DFT results

At the DFT-r2SCAN level, an As-site vacancy adjacent to substitutional Te on the As site in CuAu-I ordered InGaAs₂ (P4̄m2, tetragonal) (In and Ga in alternate (001) planes (the real alloy is mostly random), charge +2, atom: In with 2 As at 2.70 to 2.76 Å, 1 Te at 2.93 Å and 1 In at 3.05 Å, 1.9 Å from the defect) shows a ground-state q_Bader(In) of 0.46 e and a Bader charge difference Δq of In (defective minus pristine crystal) of -0.25 e. According to HSE06 on r2SCAN geometries, an O atom (bonded to 3 Ga; 3.38 Å from the defect) at interstitial H (charge -1; as a hydroxyl; nearest metals Ga at 2.4 Å, In at 2.7 Å, In at 2.8 Å, Ga at 2.8 Å and In at 3.0 Å) in amorphous In-Ga-O with In:Ga = 2:1 (remark: such values missed their lab check; a learned potential made the glass; it may ionize in a larger cell; metals trap two of the electrons, and in HSE06 such forms are almost never as stable as charge +1) has a NQCC C_Q for ¹⁷O of 5.54 MHz. At the r2SCAN+rVV10 level, the band of the Hf-Cl stretch of Cl bonded to Hf and W (one mode per cell) at the reacting site after the step HfCl4 → HfCl3* + Cl* on clean W(110) (1.1 nm² cell) (remark: not checked against measurements; the product may have lower forms) shows an IIR per cell (E ⊥ surface) of 2.3 km/mol. According to PBEsol ΔSCF on HSE06 geometries, an Al atom (bonded to 4 N at 1.80 to 1.95 Å; 3.7 Å from the defect's centre; 1.4 Å into the Al0.25Ga0.75N from the interface at the N face (000-1) of Al0.25Ga0.75N) at interstitial H (charge -1; 4.6 Å into the Al0.25Ga0.75N from the interface at the N face (000-1) of Al0.25Ga0.75N) in a stack of Al₀.₂₅Ga₀.₇₅N with Si₃N₄ films on its polar faces (remark: atoms' shifts narrowly missed their lab check; one small model of the interface; the frozen core made Al's shifts 12% off in test molecules) has an Al 2p core-level shift relative to the mean binding energy inside defect-free Al₀.₂₅Ga₀.₇₅N of -0.56 eV, an aluminum 2p chemical shift excluding final-state screening, referred to the average photoemission line inside the Al₀.₂₅Ga₀.₇₅N without the defect of -0.61 eV and a screening contribution to the Al 2p core-level shift, referenced to the average inside the Al₀.₂₅Ga₀.₇₅N without the defect of 0.05 eV. At the DD-RSH-CAM level, substitutional Ag on the Al site in luzonite Ga₃AlAs₄ (an ordered alloy) shows a highest stable charge state of 0.00 e and a lowest stable charge state of -2 e. According to rev-vdW-DF2//r2SCAN+rVV10, hexafluoroacetylacetone (enol) adsorbed on Si(100)-(2×1), with one F on each dimer atom (coverage 0.85 per nm², reacted: 1 of its O on 1 Si, 1 of its C on 1 Si, inserted into a surface bond, and in the adsorbate 1 O-H bond opened and 1 O-H bond formed, and in the surface 1 Si-Si bond opened) (remark: not checked against measurements; other products may be lower) has a ΔE_ads, reactive, from the gas phase (exothermic < 0) of -1.19 eV. At the rev-vdW-DF2//r2SCAN+rVV10 level, the etch step (*N)SiCl3 + HF(g) → *NH + SiCl3F(g) (HF breaking the last Si-N back bond; once the site has reacted with 2 HCl) on Cl/NH-terminated β-Si₃N₄(0001) (6.0 Cl/nm², 6.0 NH/nm²) (1.50 nm² cell) (remark: not checked against measurements; includes the strain of a crowded layer) shows an initial-state adsorption energy Ead (negative for binding) of -0.24 eV, an energy of the separated products relative to the separated reactants of -1.43 eV, a reaction energy from separated reactants to adsorbed products of -1.91 eV and an E_des of the gaseous product of 0.48 eV. At the DFT-HSE06 level, Ca/Sn co-substituted wurtzite AlN with cation-site fractions of 25% Ca and 25% Sn (stress-free, one quasi-random Al24Ca12Sn12N48 cell, single domain) (remark: not checked against measurements) shows an e33 of 1.54 C/m², an e31 of -0.60 C/m², an e15 of -0.36 C/m² and a piezoelectric modulus e31,f of a laterally clamped film of -1.28 C/m². At the r2SCAN ΔSCF on r2SCAN+rVV10 geometries level, a surface Hf atom (bonded to 4 F and O, and to 2 N of the adsorbate; 0.3 Å above the adsorbate-free surface's top heavy atom) beside intact adsorbed Sn(NMe2)4 on fluorinated monoclinic HfO₂(1̄11) surface (18.3 F/nm²) (coverage 0.76 per nm²) (remark: its lab check passed, but had no case like this; the surface is metastable, as it has a lower form; its calibration, in a metal, may not carry over; a bond of the surface opens; less sure, as electrons probably drifted into a level that the hole pulls down; less sure for a transition metal in a compound) shows a binding energy Eb of the hafnium 4f7/2 level with respect to the vacuum level of the surface without adsorbates (calibrated to one measured line) of 24.61 eV. At the r2SCAN+rVV10//rev-vdW-DF2 level, the reaction Ru(C2H5)Cp(CO)2* → Ru(cyclo[CCHCHCHCH])(C2H5)(CO)2* + H* on Ru(0001) precovered with 7.5 NH per nm² (1.59 nm² cell) (remark: the same calculation in rev-vdW-DF2 missed its lab check on clean surfaces' barriers; the layer has a lower arrangement that the search missed) shows a transition-state energy relative to the adsorbed reactant of 0.44 eV, an ETS − E(gas-phase reactant) of -2.09 eV and a ΔEa,app (covered − clean), with gas-phase reference states of 1.08 eV. According to DFT-r2SCAN, a N interstitial defect in cubic diamond (carbon) (net spin 1 μB at charge 0 and 0 μB at charge -1) (remark: such values missed their lab check) has a structural relaxation energy of the q = 0 state from the atomic positions of the q = -1 state of 0.06 eV, a Huang–Rhys S of the final charge state 0 after a vertical transition at the geometry of charge state -1 of 0.64, an effective phonon energy at charge 0, 0/-1 configuration coordinate of 92 meV, a structural relaxation energy of the q = -1 state from the atomic positions of the q = 0 state of 0.06 eV, a Huang–Rhys S of the final charge state -1 after a vertical transition at the geometry of charge state 0 of 0.63 and an effective phonon energy at charge -1, 0/-1 configuration coordinate of 91 meV. At the PBEsol ΔSCF on r2SCAN+rVV10 geometries level, a Si atom (bonded to 2 H and 2 N, and to 4 Mo of the surface) of intact adsorbed SiH2(NHtBu)2 on clean Mo(110) (coverage 0.65 per nm²) (remark: its lab check passed, but had no case like this; at best metastable, as a reacted form is lower) shows a BE(Si 2p3/2) relative to the Fermi edge with single-line experimental calibration of 100.78 eV. At the r2SCAN-D4/SMD//B3LYP-D4 with no outer waters and a literature proton hydration energy level, the acid dissociation [WOCl(OH)₂(H₂O)₂] ⇌ [WOCl(OH)₃(H₂O)]⁻ + H⁺ in water (remark: the same calculation in ωB97M-V/SMD missed its lab check; the method's mean absolute error on like measurements is 4.0 log units) shows a negative base-10 logarithm of the acid dissociation constant at 25 °C of 2.5. At the PBEsol with a finer k-mesh on r2SCAN+rVV10 geometries level, (0001)-oriented wurtzite Al₀.₈₆Sc₀.₁₄N between short-circuited (110)-oriented WSi₂ electrodes (8 cation planes thick, ordered alloy with zigzag chains of the rarer cation, tetragonal WSi2 strained to fit the film, abrupt single-domain model) (remark: the same calculation in r2SCAN+rVV10 missed its lab check; the electrode is strained by up to 7.7%; an electrode reconstructed; includes any change in the interface's bonding) shows a ΔΦB for electrons (P away from electrode − P toward electrode) of -0.39 eV. According to RPBE//rev-vdW-DF2, the reaction AlI3* → AlI2* + I* on Al/Sc-terminated Al3Sc(111) precovered with 7.7 Br per nm² (1.16 nm² cell) (remark: the reactant is unbound in this method, so this means little) has a transition-state energy relative to the adsorbed reactant of 1.56 eV. At the DD-PBE0 on HSE06 geometries level, substitutional Al on the Si site in ZrSiO₄ (zirconium orthosilicate) (I4₁/amd, tetragonal) (charge 0, spin 1/2, about Cs symmetry, nucleus: O with 1 Si at 1.63 Å and 2 Zr at 2.13 to 2.31 Å, 2.8 Å from the atom with the most spin, mean of 2 alike) (remark: a lower, rearranged state exists) shows a ¹⁷O Fermi contact term of -4.85 MHz, a ¹⁷O anisotropic HFCC A_aniso (A∥ = A_iso + 2A_aniso) of -5.19 MHz, a ¹⁷O CQ of 2.84 MHz and a net spin within the atom's Voronoi cell of 0.027 electrons. According to RPBE//rev-vdW-DF2, the reaction Cu(dmap)2* + H* → Cu(dmap)* + Hdmap* on Al-terminated θ-CuAl2(001) (Hdmap: 1-dimethylamino-2-propanol, dmap: 1-dimethylamino-2-propoxide) (remark: a bond is so stretched that an adsorbate may be little more than its pieces) has an E_act vs. separately adsorbed reactants of 1.27 eV. At the ωB97M-V/C-PCM//B3LYP-D4 level, the aqueous cleavage of the Si-N bond of Si(NH₂)(OH)₂-N(SiH₃)₂ (a cluster model of silicon nitride) by the HO₂⁻ anion with its O-O bond intact (3 further explicit waters, etchant at 1 mol/L, associative path) (remark: this method missed its lab check) shows a Gibbs free energy of the third intermediate (adduct) relative to the separated reactants at 25 °C of -3.0 kJ mol⁻¹, a Gibbs free energy change from the separated reactants to the fourth intermediate (an adduct) at 25 °C of 49.9 kJ mol⁻¹, a ΔG(TS5, Si-N breaking) at 25 °C relative to separated reactants of 52.1 kJ mol⁻¹ and a free energy of the product complex with respect to the isolated reactants at 25 °C of -27.2 kJ mol⁻¹. According to B2GP-PLYP-D3(BJ)//ωB97X-D3(BJ), the gas-phase dissociative ionization e⁻ + PH(NEt2)2 → PH(NEt2)⁺ + NEt2 + 2 e⁻ (remark: not checked against measurements) has a 0 K thermochemical threshold energy of 9.20 eV. At the DFT-r2SCAN level, the P_Si–H complex near the Si(001)/Si₄O₅N₂ interface (7.7 Å into the Si from interface 1) (remark: one site in one model; a metastable level in HSE06; its depth differs with its charge; the same calculation in HSE06 missed its lab check) shows a thermodynamic charge-state transition energy (+2/+1) from the top of the silicon valence band of 0.16 eV. According to ωB97M-V/SMD//B3LYP-D4, Sn-O bond breaking by acid hydrolysis (H₃O⁺, aqueous) in the Sn(OH)₃-OSn(OH)₃ cluster model of SnO₂ (4 further explicit waters, etchant at 1 mol/L, hydrolysis) (remark: this method missed its lab check; the change with temperature is unreliable; the metal has fewer neighbors than in many solids, so may react far more easily than its film; the metal may hold too few waters; ωB97M-V's barriers on metals are below measured ones; forms with a further bridge, which can be much lower, were left out) has a Gibbs free energy of activation ΔG‡ at 80 °C for the greatest climb from the reactants or any previously reached minimum of 51.5 kJ mol⁻¹, a per-bond log10 TST rate (rate in s⁻¹) for 1 M etchant at T = 80 °C of 5.2, a Gibbs free energy of activation ΔG‡ at 160 °C for the greatest climb from the reactants or any previously reached minimum of 52.4 kJ mol⁻¹ and a per-bond log10 TST rate (rate in s⁻¹) for 1 M etchant at T = 160 °C of 6.6. According to PBEsol on r2SCAN geometries, Sc on Ni's site in Ni3Si (Pm-3m) (rich limits set by the pure elements or spontaneous vacancies, ignoring other compounds) (remark: not checked against measurements) has a dissolution energy of Sc from bulk Sc (Ni-rich) of 0.49 eV and a dissolution energy of Sc from bulk Sc (Si-rich) of -0.22 eV. At the HSE06 on r2SCAN geometries level, a Zn atom (bonded to 3 O and 1 H; to 4 O without the defect; 1.73 Å from the defect) at an O vacancy holding two H (charge 0; as two H on metals; the missing O was bonded to 2 In and 2 Zn; nearest metals In at 2.1 Å, Zn at 2.2 Å, Zn at 2.4 Å, In at 2.8 Å and Zn at 3.0 Å) in amorphous In-Zn oxide (In:Zn = 1:2) (remark: such values missed their lab check; a learned potential made the glass; includes a lasting rearrangement of the glass) shows a QCC C_Q for Zn-67 of -16.0 MHz. At the r2SCAN+rVV10 level, an isolated tantalum adatom on the (0001) surface of titanium subjected to 3% tensile biaxial strain (remark: not checked against measurements; functionals disagree on its spin) shows an Ed (hopping, easiest direction) of 0.043 eV.